First-principles data

r²SCAN predicts that an O vacancy in amorphous InGaZnO4 (cooled at 3 K/ps) (168-atom sample no. 2) (remark: a learned potential made the glass; not checked against measurements; the RPA puts such levels lower in energy) has a transition level below conduction band (+2/0, between each charge's most stable site) of -0.42 eV.